- Ag3 Pd4 Zn1 (I4/mmm): DFT (r2SCAN) first-neighbor distance r(Pd–Ag) 2.68 Å, first-neighbor distance r(Pd–Zn) 2.68 Å
- Sc3Ag3Au2 (P-62m): DFT (r2SCAN) lightness in the CIE L*a*b* color space 80, CIELAB a* (+ red, − green) 2, b* (CIELAB color) 10, chroma (C*ab) 10
- B4 Nb2 Sc1 (Immm): DFT (r2SCAN) mean Sc Bader volume 8.8 Å³, mean Nb Bader volume 13.3 Å³, mean B Bader volume 9.9 Å³
- Ba2 Cu1 O4 Zn1 (P4/mmm): DFT (r2SCAN) in-plane (ab) hole effective mass 0.34 m0
- Fe2PtCu (P4/mmm): DFT (r2SCAN) ΔEf -0.17 eV/atom
- B2 Co5 Ga1 Hf2 (P4/mbm): DFT (r2SCAN) magnetization M 0.00 μB/atom
- Ag1 Ba6 Pt3 (P2₁/m): DFT (r2SCAN) DOS at the Fermi level 0.64 per eV per atom
- F5 Ni1 Zn1 (C2/c): r²SCAN+U mean local plus induced spin moment per Ni atom 1 μB
- C1 Ga1 N1 Zr3 (P-3m1): DFT (r2SCAN) unscreened free-electron (Drude) plasma energy 2.97 eV, minimum unscreened plasma energy over polarizations 1.89 eV, lowest-energy plasmon 15.46 eV, solar absorptance of an opaque sample 44 %, visible transmittance T_vis at a film thickness of 10 nm 23 %, hyperbolic window width 0.00 eV
- Cu1 O6 Pd2 Pt1 (Cmmm): hybrid DFT (HSE06) theoretical E_gap 0.00 eV
- Cs1 Se4 Tl1 (Cm): r²SCAN+rVV10 electron effective mass along the b axis 0.065 m0, electron mass 9° off the a-axis 0.93 m0, effective mass of electrons at an angle of 9° to the normal of the ab plane 3.7 m0
- Tl2NpTe2O8 (P-1): r²SCAN+U mean Tl Bader volume 30.9 Å³, mean Np Bader volume 14.1 Å³, mean Te Bader volume 20.7 Å³, mean O Bader volume 15.6 Å³
- Ba2 Co1 F6 (Cmce): r²SCAN+U ratio of bulk to shear moduli (K/G) 2.92, vl 4.46 km/s, speed of sound (transverse waves) 2.16 km/s, vm 2.43 km/s, characteristic Debye temperature Θ 283 K, minimum phonon thermal conductivity 0.75 W m⁻¹ K⁻¹
- Ge4 Rh2 Y3 (C2/m): DFT (r2SCAN) single-crystal elastic constant C46 5.1 GPa
- Ge1 La1 Pt1 (P-6m2): DFT (r2SCAN) La 5d electron count per atom (filled states) 2.0, DOS-weighted average of E − EF over occupied La 5d states -2.63 eV, La 4f electron count per atom (filled states) 0.2, DOS-weighted average of E − EF over occupied La 4f states -1.72 eV, Pt 5d electron count per atom (filled states) 9.0, DOS-weighted average of E − EF over occupied Pt 5d states -3.43 eV
- Sc2Ni4Zn3 (Cmce): DFT (r2SCAN) abs. cross section per particle volume (small sphere in water, 400–700 nm) 16 μm²/μm³, abs. cross section per particle volume (small sphere in water, 700–1350 nm) 4.3 μm²/μm³